Simulation summary

Within r2SCAN meta-GGA, GaInNSb in #160 (ε_[0001] = -0.8%, uniaxial) (remark: doubtful) is found to have an avg. Fermi velocity v_F of 4.616 10⁵ m/s.

Within MACE-MPA-0 (machine-learned potential), InCu3O2 in Cmme is found to have a formation energy per atom of -0.51 eV atom⁻¹.

Within GGA-PBE, PbSi2 in C2/m is found to have an atomic volume of 26.5 Å3/atom.

Zn7MgO8 in #6 (ε_[010] = +0.8%, uniaxial) was studied in PET-OMat-S (machine-learned potential), where its strain energy equals 0.315 meV per atom and its uniaxial stress (+ tensile, − compressive) equals 0.983 GPa.

Within GGA-PBEsol, Ni2FeTi2Zr in #11 (ε_biax = +2% in the (001) plane, all other strains zero) is found to have a near-Fermi-level density of states (DOS, window half-width ≈ 0.4 eV) of 0.801 states/eV per atom, a strain energy of 11.53 meV per atom and a half-trace of the in-plane stress tensor (compression negative) of 6.662 GPa.

Within revPBE, Zn2HfSiO6 in R3 is found to have an electron effective mass m* of 0.36 mₑ.

Within HSE06@PBE, AlPO4 in #82 (-1.5% biaxial strain parallel to (001)) is found to have a theoretical bandgap energy of 7.74 eV. As measured, unstrained AlPO4 (phase not stated) has an optical gap of 8.1 eV.

Within DFT-LDA, cubic CsPbF3 in Pm-3m (-0.75% biaxial strain in the (001) plane) is found to have a strain energy of 1.043 meV per atom and a half-trace of the in-plane stress tensor (compression negative) of -1.063 GPa.